Computed values

[rev-vdW-DF2] Cu(111) with O at the transition state for inward diffusion, the most weakly bound atom of an adsorbed layer of 5.9 O atoms/nm² (3 per cell), with the others left on the surface, between its most stable site on the surface and that up to 2.15 Å deep (remark: the saddle leads to a state with another adatom moved): height h of O above the top atoms of the bare surface = -0.47 Å, distance from O to its nearest O neighbor in the adlayer = 2.74 Å, atoms-in-molecules (AIM) charge of oxygen = -1.01 e
[PBEsol + Kubo-Greenwood] chromium silicide Cr3Si (space group Pm-3n), atomic site-swapping disorder, long-range order parameter 0.75, where 1 is ordered and 0 random, begun with parallel moments, atoms at rest, averaged over directions, two spin channels in parallel (remark: not checked against measurements; spin mixing could raise it): residual resistivity ρ0 = 99.8 micro-ohm cm
[HSE06-D3(BJ)//r2SCAN+rVV10] Si0.5Ge0.5(100)-(2×1), with one Cl on each dimer atom, etch step (*Ge)GeCl3 + H(g) → *Ge• + GeHCl3(g) (H• breaking the last Ge-Ge back bond; once the site has reacted with 2 Cl2), at a site with one Ge that starts bonded to Cl at 2.17, Cl at 2.17, Cl at 2.19 and Ge at 2.57 Å, whose 2.57 Å bond breaks, 1.22 nm² cell (remark: includes the strain of a crowded layer; its k-points omit Γ, so the gap may be too wide; may include the relief of strain in an etched pit; one random arrangement of the alloy): calculated electronic gap of the thin product slab (surface states included, no gas-phase products present) = 1.14 eV, top of the slab's occupied states relative to vacuum at the end of the step, with any evolved gas removed = -6.05 eV, lowest unoccupied eigenvalue of the reacted slab, referenced to the vacuum level, with no gas-phase products present = -4.91 eV
[r2SCAN with semicore states] amorphous In-Zn oxide (In:Zn = 5:1), O atom (bonded to 4 In at 2.13 to 2.40 Å) (the lower in coupling of 2 such), defect-free, quenched sample 5 (remark: such values missed their lab check; a learned potential made the glass): nuclear quadrupole coupling constant C_Q of ¹⁷O = 2.12 MHz
[r2SCAN-D4//ωB97X-D3(BJ)] the gas-phase ligand exchange MoO2Cl2 + SiF4 → MoO2ClF + SiClF3 (remark: not checked against measurements): ΔH_rxn at 298 K = 54.2 kJ/mol
[PBE0-D3(BJ)/SMD//B3LYP-D4] HF-induced splitting of the Si–N bond in a water-solvated silicon nitride cluster (Si(NHSiH3)2(NH2)-NHSiH3), 3 further explicit waters, etchant at 1 mol/L, associative path (remark: this method missed its lab check; in ωB97M-V/SMD it lies below a neighboring minimum, so is no barrier from that side): free energy of the second transition state (2 hydrogen transfers) with respect to the isolated reactants at 25 °C = 18.5 kJ/mol
[HSE06-D3(BJ)//r2SCAN+rVV10] amorphous Si3N4 with 4.3 F and 4.3 NH per nm², etch step F2(g) → F (on a further H) + F (on a further N), with the surface's N-H parted, which frees HF (the first reaction of F2 near the Si-N back bond of (*N)3SiF), near the site: one N that starts bonded to Si at 1.74, Si at 1.77 and Si at 1.79 Å, 1.16 nm² cell (remark: not checked against measurements; one patch of a glass that a learned potential made; one site of one small amorphous model; the surface is metastable, as it has a lower form): energy of adsorption before reaction (negative = favourable) = 0.11 eV
[PBEsol on r2SCAN geometries] rhodium silicide RhSi (space group Pnma), rhodium-site manganese, rich limits set by the pure elements or spontaneous vacancies, ignoring other compounds (remark: not checked against measurements): heat of solution of bulk manganese at the Rh-rich limit = 1.36 eV, heat of solution of bulk manganese at the Si-rich limit = -0.41 eV
[r2SCAN with HSE06 band edges + a polaron self-interaction correction] MgZn3Se4 (space group P-43m), Li on Mg's site, an ordered alloy (remark: this method missed its lab check on levels): ZPL (e⁻ capture at q = 0) = 2.20 eV, E_rel (e⁻ capture at q = 0) = 0.44 eV, avg. phonon energy (e⁻ capture at q = 0) = 25 meV, lower bound to the Huang-Rhys S factor for electron capture at a centre in charge state 0 = 17.4, classical nonradiative multiphonon (NMP) barrier for electron capture in charge state 0 = 1.77 eV, PL band width W(300 K) for electron capture by the 0 state = 0.37 eV
[harmonic transition-state theory on optB88-vdW//rev-vdW-DF2] reaction Al(N(CH3)2)(hfac)* → Al(N(CH3)2)* + hfac* on Al/Cu-terminated η2-CuAl(001) (axes b < c < a), hfac: hexafluoroacetylacetonate (remark: the same calculation in rev-vdW-DF2 missed its lab check on barriers; the barrier may be too low, as DFT didn't follow the whole path): log10 of the forward rate coefficient in s⁻¹ at 200 °C = -0.7, log10 of the forward rate coefficient in s⁻¹ at 300 °C = 1.8, log10 of the forward rate coefficient in s⁻¹ at 400 °C = 3.6, log10 of the backward rate constant in site⁻¹ s⁻¹ at 300 °C and unit coverages = 7.5
[ωB97M-V/SMD//B3LYP-D4] aqueous cleavage of the Si-N bond of Si(OSi(OH)3)(OH)2-NHSiH3 (a cluster model of nitride with silica on it) by F⁻ with NH4⁺, 3 further explicit waters, etchant at 1 mol/L, its parts already together, associative path (remark: this method missed its lab check): ΔE(IM3, adduct) relative to separated reactants = -59.5 kJ/mol, electronic energy change from the isolated reactants to the fourth TS (cleavage of the silicon–nitrogen bond) = -58.5 kJ/mol, relative electronic energy of the product complex (separated reactants set to zero) = -95.6 kJ/mol
[PBEsol] polar orthorhombic (Pca21) HfO2 with Y on 12.5% of the cation sites and Mo on 6.25% of the cation sites, stress-free, one quasi-random Hf26Y4Mo2O64 cell, uniform polarization reversal through the tetragonal structure (remark: not checked against measurements): E_reversed − E_initial (dopants fixed in place) = 1.0 meV per formula unit, spontaneous polarisation along c, taken as half the switched charge = 49.1 μC/cm²
[LAK on r2SCAN geometries] a-InGaO (In:Ga = 1:5), O atom (bonded to 3 Ga at 1.85 to 2.05 Å), defect-free, quenched sample 3 (remark: such values missed their lab check; a learned potential made the glass): nuclear quadrupole coupling constant C_Q of ¹⁷O = 4.18 MHz
[PBEsol ΔSCF on r2SCAN+rVV10 geometries] bare W(110), N atom (bonded to H and 2 C, and to W of the surface) of intact adsorbed HNMe2, coverage 0.88 per nm² (remark: not checked against measurements): core-level N 1s binding-energy shift (relative to N bonded to H and 2 C in gaseous HNMe2, after adding the adsorbate-free surface's work function) = 0.11 eV
[r2SCAN+rVV10] zero-bias junction of w-Al0.75Y0.25N(0001) with Hf-terminated HfN(111) on both sides, 8 cation planes thick, ordered alloy with zigzag chains of the rarer cation, rock-salt HfN strained to fit the film, abrupt single-domain model, planes counted from the interface that the polarization points away from (remark: not checked against measurements): local cation–anion polar displacement normal to the interface at cation plane 7 = 0.59 Å, local cation–anion polar displacement normal to the interface at cation plane 8 = 0.57 Å
[HSE06] α-quartz GeO2 (space group P3_121), germanium-site aluminum, charge 0, spin 1/2, about C1 symmetry, nucleus: Ge with 4 O at 1.72 to 1.82 Å, 1.82 Å from the atom with the most spin (remark: HSE06, which gave the structure, may spread the hole too far): CQ(⁷³Ge) = -38.4 MHz, η_EFG = 0.34, atomic spin population (Voronoi partitioning) = -0.008 electrons, local s-channel spin population (PAW-sphere projection) = -0.005 electrons, p-orbital spin population in the atom's PAW sphere = -0.013 electrons, d contribution to the site's PAW-sphere spin magnetisation = 0.003 electrons
[PBEsol on HSE06 geometries] HfZrO4 (space group Pc), W on Hf's site, polar orthorhombic phase, Hf and Zr in alternate (001) planes, charge +1, spin 1/2, about C1 symmetry, nucleus: O with 1 W at 2.03 Å, 1 Hf at 2.09 Å and 1 Zr at 2.20 Å, 2.03 Å from the atom with the most spin: a_iso(¹⁷O) = 1.14 MHz, anisotropic ¹⁷O hyperfine coupling constant b (A∥ = a + 2b) = -3.29 MHz, e²qQ/h for ¹⁷O = 2.71 MHz, atomic spin population (Voronoi partitioning) = 0.027 electrons
[HSE06 on r2SCAN geometries] amorphous In-Ga-Zn-O (In:Ga:Zn = 1:3:6), O atom (bonded to 2 Ga and 1 Zn; 2.97 Å from the defect) at an O vacancy with one H 3.7 Å away (charge -1; as H on metal; the missing O was bonded to 1 Ga and 3 Zn; the metals nearest to the vacant site are Ga at 1.3 Å, Ga at 1.7 Å, Zn at 2.3 Å, Zn at 3.3 Å and Zn at 3.4 Å) (remark: such values missed their lab check; a learned potential made the glass; metals trap two of the electrons, and in HSE06 such forms are almost never as stable as charge +1): nuclear quadrupole coupling constant C_Q of ¹⁷O = 4.64 MHz
[HSE06 ΔSCF on r2SCAN+rVV10 geometries] clean (-111)-oriented monoclinic ZrO2 surface, surface Zr atom (bonded to 6 O, and to N of the adsorbate; 1.4 Å below the adsorbate-free surface's top heavy atom; one of 2 alike) beside intact adsorbed benzotriazole, coverage 0.75 per nm² (remark: its lab check passed, but had no case like this; its calibration, in a metal, may not carry over; less sure for a transition metal in a compound): Zr 3d5/2 BE (vs. E_vac of the adsorbate-free surface, one-point calibration to experiment) = 186.84 eV
[r2SCAN] zinc blende GaAs (space group F-43m), arsenic-site fluorine, net spin 0 μB at charge +2 and 1 μB at charge +1 (remark: one charge is never the lowest (negative U); such values missed their lab check): PL band width W(0 K) for electron capture by the +2 state = 0.10 eV
[r2SCAN+rVV10//rev-vdW-DF2] Mo(PF3)6* on I-precovered Mo(110), 3.4 I nm⁻², 1.75 nm² cell (remark: the same calculation in rev-vdW-DF2 missed its lab check on clean surfaces; a ligand is bound by another atom than usual; it binds differently on the clean surface): E_ads − E_ads(clean surface), positive if weaker = -0.37 eV
[r2SCAN+rVV10] bare Au(111) surface, reaction AlMe3 → AlMe2* + Me* (dissociative adsorption), 1.16 nm² cell: d(Al–C) at the TS (bond cleaved) = 2.88 Å, lower bound on the imaginary vibrational wavenumber of the transition state = 69 cm^-1
[r2SCAN] N_O+F near the a-SiO2/a-InGaZnO4 interface (model 2), 3.5 Å into the amorphous InGaZnO4 from interface 1 (remark: one site in one model; a metastable level in HSE06; the glass itself may hold the carrier; its depth differs with its charge; the same calculation in HSE06 missed its lab check): ε(-1/-2) − E_VBM, a-InGaZnO4 = 0.56 eV
[PBEsol on HSE06 geometries] alpha-GaN, lithium–phosphorus complex (Li_Ga–P_N), charge -1, spin 1/2, about C3v symmetry, nucleus: N with 3 Ga at 1.89 to 1.90 Å and 1 Li at 1.96 Å, 3.1 Å from the atom with the most spin, mean of 3 alike: ¹⁴N Fermi contact hyperfine constant = 9.96 MHz, dipolar hyperfine coupling T of ¹⁴N (A∥ = A_iso + 2T) = 4.79 MHz, CQ(¹⁴N) = -1.70 MHz, atomic spin population (Voronoi partitioning) = 0.099 electrons